DFT results

At the r2SCAN meta-GGA level, Li2NpS3 (space group C2/m) shows a closest Li–S contact distance of 2.66 Å and a closest Np–S contact distance of 2.69 Å.
According to r2SCAN meta-GGA, cubic titanium tantalum nitride Ti₇TaN₈ (space group Fm3̄m) has a mean interband ε″ (800–2500 nm) of 9.9.
At the r2SCAN+rVV10 level, triclinic C₉H₁₈F₃O₃STe₂ (space group P1̄) shows a volume of 10.3 A^3/atom.
At the r2SCAN meta-GGA level, tetragonal La₂Pd₃ZnSn₄ intermetallic (space group P4̄m2) shows a number of electrons in occupied 3d states per Zn atom of 9.9, an occupied Zn 3d band center relative to the Fermi level of -7.61 eV, a number of electrons in occupied 5s states per Sn atom of 1.4, an occupied Sn 5s band center relative to the Fermi level of -7.72 eV, a number of electrons in occupied 5p states per Sn atom of 2.9 and an occupied Sn 5p band center relative to the Fermi level of -2.88 eV.